First-principles data

| Crystal | Theory | Remark | Result |
|---|---|---|---|
| a-HfTiYOx (Hf:Ti:Y = 59:29:12) | r2SCAN+rVV10 | a learned potential made the glass; this method failed its lab check; its conductivities tend to be low | Allen-Feldman thermal conductivity (100 K) 0.400 W/(m K); Allen-Feldman thermal conductivity (150 K) 0.571 W/(m K); Allen-Feldman thermal conductivity (200 K) 0.703 W/(m K); Allen-Feldman thermal conductivity (250 K) 0.801 W/(m K); Allen-Feldman thermal conductivity (400 K) 0.959 W/(m K); Allen-Feldman thermal conductivity (500 K) 1.01 W/(m K) |
| amorphous Mg39Al35Si26 oxide | r2SCAN+rVV10 | a learned potential made the glass; this method failed its lab check; its conductivities tend to be low | Allen-Feldman thermal conductivity (100 K) 0.547 W/(m K); Allen-Feldman thermal conductivity (150 K) 0.825 W/(m K); Allen-Feldman thermal conductivity (200 K) 1.02 W/(m K); Allen-Feldman thermal conductivity (250 K) 1.16 W/(m K); Allen-Feldman thermal conductivity (400 K) 1.39 W/(m K); Allen-Feldman thermal conductivity (500 K) 1.46 W/(m K) |
| a-Ge–Se–S (9 at.% Ge, 81 at.% Se and 10 at.% S) | r2SCAN+rVV10 | a learned potential made the glass; this method failed its lab check; its conductivities tend to be low | Allen-Feldman thermal conductivity (600 K) 0.129 W/(m K) |
| a-ZrHfTiLaOx (Zr:Hf:Ti:La = 39:35:17:9) | r2SCAN+rVV10 | a learned potential made the glass; this method failed its lab check; its conductivities tend to be low | Allen-Feldman thermal conductivity (600 K) 1.05 W/(m K) |
| a-SnGaAlZnOx (Sn:Ga:Al:Zn = 43:37:13:7) | r2SCAN+rVV10 | a learned potential made the glass; this method failed its lab check; its conductivities tend to be low | Allen-Feldman thermal conductivity (100 K) 0.435 W/(m K); Allen-Feldman thermal conductivity (150 K) 0.588 W/(m K); Allen-Feldman thermal conductivity (200 K) 0.694 W/(m K); Allen-Feldman thermal conductivity (250 K) 0.769 W/(m K); Allen-Feldman thermal conductivity (400 K) 0.888 W/(m K); Allen-Feldman thermal conductivity (500 K) 0.925 W/(m K) |
| amorphous Si57Al38B5 oxide | r2SCAN+rVV10 | a learned potential made the glass; this method failed its lab check; its conductivities tend to be low | Allen-Feldman thermal conductivity (600 K) 1.13 W/(m K) |
| a-B0.391C0.333N0.275:H (31 at.% H, density 2.721 g/cm³) | r2SCAN+rVV10 | a learned potential made the glass; the glass is under strong stress; this method failed its lab check; its conductivities tend to be low | Allen-Feldman thermal conductivity (600 K) 2.54 W/(m K) |
| a-InSiWOx (In:Si:W = 50:30:20) | r2SCAN+rVV10 | a learned potential made the glass; this method failed its lab check; its conductivities tend to be low | Allen-Feldman thermal conductivity (600 K) 0.654 W/(m K) |
| amorphous Ga26Ge20Se54 | r2SCAN+rVV10 | a learned potential made the glass; this method failed its lab check; its conductivities tend to be low | Allen-Feldman thermal conductivity (100 K) 0.195 W/(m K); Allen-Feldman thermal conductivity (150 K) 0.214 W/(m K); Allen-Feldman thermal conductivity (200 K) 0.222 W/(m K); Allen-Feldman thermal conductivity (250 K) 0.226 W/(m K); Allen-Feldman thermal conductivity (400 K) 0.231 W/(m K); Allen-Feldman thermal conductivity (500 K) 0.232 W/(m K) |
| a-Zn-In-Ga-O (cation ratio Zn:In:Ga = 35:33:32) | r2SCAN+rVV10 | a learned potential made the glass; this method failed its lab check; its conductivities tend to be low | Allen-Feldman thermal conductivity (100 K) 0.450 W/(m K); Allen-Feldman thermal conductivity (150 K) 0.578 W/(m K); Allen-Feldman thermal conductivity (200 K) 0.664 W/(m K); Allen-Feldman thermal conductivity (250 K) 0.722 W/(m K); Allen-Feldman thermal conductivity (400 K) 0.810 W/(m K); Allen-Feldman thermal conductivity (500 K) 0.836 W/(m K) |
| amorphous La81Si19 oxide | r2SCAN+rVV10 | a learned potential made the glass; this method failed its lab check; its conductivities tend to be low | Allen-Feldman thermal conductivity (100 K) 0.409 W/(m K); Allen-Feldman thermal conductivity (150 K) 0.529 W/(m K); Allen-Feldman thermal conductivity (200 K) 0.607 W/(m K); Allen-Feldman thermal conductivity (250 K) 0.657 W/(m K); Allen-Feldman thermal conductivity (400 K) 0.731 W/(m K); Allen-Feldman thermal conductivity (500 K) 0.752 W/(m K) |
| a-SiAlMgOx (Si:Al:Mg = 49:34:17) | r2SCAN+rVV10 | a learned potential made the glass; this method failed its lab check; its conductivities tend to be low | Allen-Feldman thermal conductivity (100 K) 0.490 W/(m K); Allen-Feldman thermal conductivity (150 K) 0.715 W/(m K); Allen-Feldman thermal conductivity (200 K) 0.874 W/(m K); Allen-Feldman thermal conductivity (250 K) 0.989 W/(m K); Allen-Feldman thermal conductivity (400 K) 1.18 W/(m K); Allen-Feldman thermal conductivity (500 K) 1.25 W/(m K) |
| a-HfSiAlOx (Hf:Si:Al = 60:21:19) | r2SCAN+rVV10 | a learned potential made the glass; this method failed its lab check; its conductivities tend to be low | Allen-Feldman thermal conductivity (100 K) 0.347 W/(m K); Allen-Feldman thermal conductivity (150 K) 0.483 W/(m K); Allen-Feldman thermal conductivity (200 K) 0.588 W/(m K); Allen-Feldman thermal conductivity (250 K) 0.667 W/(m K); Allen-Feldman thermal conductivity (400 K) 0.802 W/(m K); Allen-Feldman thermal conductivity (500 K) 0.847 W/(m K) |
| a-SiLaTiOx (Si:La:Ti = 55:25:20) | r2SCAN+rVV10 | a learned potential made the glass; this method failed its lab check; its conductivities tend to be low | Allen-Feldman thermal conductivity (600 K) 0.831 W/(m K) |
| amorphous Al53B26Na12Si9 oxide | r2SCAN+rVV10 | a learned potential made the glass; this method failed its lab check; its conductivities tend to be low | Allen-Feldman thermal conductivity (600 K) 1.10 W/(m K) |
| amorphous Sb43S57 | r2SCAN+rVV10 | a learned potential made the glass; this method failed its lab check; its conductivities tend to be low | Allen-Feldman thermal conductivity (100 K) 0.161 W/(m K); Allen-Feldman thermal conductivity (150 K) 0.183 W/(m K); Allen-Feldman thermal conductivity (200 K) 0.195 W/(m K); Allen-Feldman thermal conductivity (250 K) 0.201 W/(m K); Allen-Feldman thermal conductivity (400 K) 0.209 W/(m K); Allen-Feldman thermal conductivity (500 K) 0.211 W/(m K) |
| a-Si-La-O-N (cation ratio Si:La = 61:39, N/(N+O) = 0.17) | r2SCAN+rVV10 | a learned potential made the glass; this method failed its lab check; its conductivities tend to be low | Allen-Feldman thermal conductivity (600 K) 0.792 W/(m K) |
| amorphous Si86N14 at 2.564 g/cm³ | r2SCAN+rVV10 | a learned potential made the glass; this method failed its lab check; its conductivities tend to be low | Allen-Feldman thermal conductivity (600 K) 0.869 W/(m K) |
| a-TaLuHfOx (Ta:Lu:Hf = 47:27:26) | r2SCAN+rVV10 | a learned potential made the glass; this method failed its lab check; its conductivities tend to be low | Allen-Feldman thermal conductivity (600 K) 0.841 W/(m K) |
| amorphous Mg50Si50 oxynitride with 40% N | r2SCAN+rVV10 | a learned potential made the glass; this method failed its lab check; its conductivities tend to be low | Allen-Feldman thermal conductivity (100 K) 0.533 W/(m K); Allen-Feldman thermal conductivity (150 K) 0.805 W/(m K); Allen-Feldman thermal conductivity (200 K) 0.996 W/(m K); Allen-Feldman thermal conductivity (250 K) 1.13 W/(m K); Allen-Feldman thermal conductivity (400 K) 1.35 W/(m K); Allen-Feldman thermal conductivity (500 K) 1.43 W/(m K) |
| amorphous Ge20Te45S35 | r2SCAN+rVV10 | a learned potential made the glass; the alloy has partly unmixed; this method failed its lab check; its conductivities tend to be low | Allen-Feldman thermal conductivity (600 K) 0.138 W/(m K) |
| a-Zn-In-Ga-O (cation ratio Zn:In:Ga = 67:20:13) | r2SCAN+rVV10 | a learned potential made the glass; this method failed its lab check; its conductivities tend to be low | Allen-Feldman thermal conductivity (100 K) 0.468 W/(m K); Allen-Feldman thermal conductivity (150 K) 0.594 W/(m K); Allen-Feldman thermal conductivity (200 K) 0.676 W/(m K); Allen-Feldman thermal conductivity (250 K) 0.732 W/(m K); Allen-Feldman thermal conductivity (400 K) 0.815 W/(m K); Allen-Feldman thermal conductivity (500 K) 0.839 W/(m K) |
| a-Ge–Sb–Te–Se (49 at.% Ge, 7 at.% Sb, 22 at.% Te and 22 at.% Se) | r2SCAN+rVV10 | a learned potential made the glass; this method failed its lab check; its conductivities tend to be low | Allen-Feldman thermal conductivity (600 K) 0.181 W/(m K) |
| a-B0.544N0.456:H (32 at.% H, density 2.618 g/cm³) | r2SCAN+rVV10 | a learned potential made the glass; the glass is under strong stress; this method failed its lab check; its conductivities tend to be low | Allen-Feldman thermal conductivity (100 K) 0.438 W/(m K); Allen-Feldman thermal conductivity (150 K) 0.792 W/(m K); Allen-Feldman thermal conductivity (200 K) 1.13 W/(m K); Allen-Feldman thermal conductivity (250 K) 1.42 W/(m K); Allen-Feldman thermal conductivity (400 K) 2.05 W/(m K); Allen-Feldman thermal conductivity (500 K) 2.30 W/(m K) |